First-principles data

## ordered In₀.₂₅Al₀.₇₅P (space group Cm)
revTPSS results
theoretical largest gap near EF: 1.749 eV
theoretical E_LUMO − E_HOMO: 1.749 eV

## Sc₃Ir₂Zn (space group P4/mmm)
PBEsol results
remark: doubtful
mean density of states in a window of roughly ±0.2 eV centred on EF: 0.339 states/eV per atom

## ErNi₄Cd (space group F-43m)
mBEEF results
mean density of states in a window of roughly ±0.4 eV centred on EF: 0.968 states/eV per atom
spin polarisation in the vicinity of the Fermi level: -48.61 %
max. atomic spin moment ms: 2.602 Bohr magnetons

## SnHgS₂(11-20) slab (space group P-3m1), 3.6-Å-thick slab
r²SCAN results
VBM depth below vacuum: 5.15 eV

## HfZrNbN₃ (space group P-6m2), neutral V_Zr defect, relative to the pure elements, supercell of 48 atoms
r2SCAN+SOC results
remark: doubtful: it includes the strain energy of another functional's geometry
E_f: 3.22 eV

## V4AlSe8 (space group F-43m), (001) surface, 5.0 Å film
HSE06 results
remark: doubtful: it includes the strain energy of another functional's geometry
surface formation energy: 0.07 J/m^2

## RaGa₂SiSe₆ (space group P1), neutral V_Ga defect (site 1 of 2), relative to the pure elements, supercell of 30 atoms
r2SCAN+D4 results
remark: doubtful: it includes the strain energy of another functional's geometry
E_f: 3.67 eV

## Nb₂C (space group P-3m1), Pb_Nb defect, 1 out of 18
HSE06 results
mean density of states in a window of roughly ±0.4 eV centred on EF: 0.291 states/eV per atom

## ScSiSe3 (space group R-3)
r2SCAN+D3(BJ) results
harmonic average of the effective mass of holes over crystal directions: 2.196 m_0

## BaZnO2 (space group Pna21), (010) surface, 11.0 Å film
r²SCAN results
E_vac − E_CBM: 1.22 eV

## Nb₈Au(110) slab (space group I4/mmm), 6.8-Å-thick slab
HSE06 results
theoretical band gap: 0.00 eV

## Nb₅VMoMn (space group Amm2)
BEEF-vdW results
remark: doubtful: it includes the strain energy of another functional's geometry
ΔE_mix vs. Cmmm Nb₆MoMn and Cmmm V₆MoMn: 17.25 meV/atom

## LiNbO3-type ZnSnO₃ (space group R3c), Te_Zn defect, 1 out of 8
MACE-MPA-0 (machine-learned potential) results
substitution energy E_sub: 3.75 eV

## Mn₂VCo₄Ga (space group Amm2)
PBEsol results
remark: doubtful: it relaxed to a cell whose proportions differ from the given one's by over 8%
atomic volume: 11.3 Å^3/atom

## BeHg4Se3TeS (space group C2)
PBEsol results
ΔHf: -0.23 eV per atom

## Ti₅TaIr₂ (space group P-4m2), neutral V_Ti defect (site 2 of 2), supercell size: 32 atoms
PBEsol results
mean density of states in a window of roughly ±0.4 eV centred on EF: 1.145 states/eV per atom

## ordered Ta₁.₇₅Nb₀.₂₅N (space group P3m1), neutral Taᵢ defect, relative to the pure elements, supercell of 48 atoms
BEEF-vdW results
remark: doubtful: it includes the strain energy of another functional's geometry
E_f: 9.83 eV

## ordered In₀.₆Ga₀.₄P₀.₄As₀.₆ (space group Cm), Se_P defect (next to 2 Ga and 2 In), 1 out of 6
HSE06 results
theoretical largest gap near EF: 0.783 eV
theoretical E_LUMO − E_HOMO: 0.000 eV

## CaZnAsH (space group R-3m)
PBEsol results
elastic tensor component C13: 25.79 GPa
elastic tensor component C33: 102.1 GPa
elastic tensor component C44: 42.24 GPa
Poisson's ratio (Hill): 0.203
polycrystalline P-wave velocity: 5.198 km/s
polycrystalline shear wave velocity: 3.174 km/s

## Sc₃Mn₂IrGe₃ (space group Amm2)
BLYP results
mean density of states in a window of roughly ±0.4 eV centred on EF: 0.727 states/eV per atom
spin polarisation in the vicinity of the Fermi level: -28.83 %
max. atomic spin moment ms: 2.767 Bohr magnetons

## BaVNiP₂(100) slab (space group I-4m2), 3.9-Å-thick slab
PBEsol results
VBM depth below vacuum: 4.03 eV

## sanmartinite (ZnWO₄), Co_Zn defect, 1 out of 8
LDA+U results
total magnetization of the cell: 3 Bohr magnetons
max. atomic spin moment ms: 2.660 Bohr magnetons

## ordered Ge₀.₅Si₀.₅O₂ (space group P222₁), neutral V_O defect (next to 2 Si), relative to the pure elements, supercell of 24 atoms
PBEsol results
E_f: 5.32 eV

## HfTa₂Nb₃C₆ (space group P3m1), neutral V_Ta defect (site 2 of 2), supercell size: 48 atoms
HISS results
mean density of states in a window of roughly ±0.4 eV centred on EF: 0.235 states/eV per atom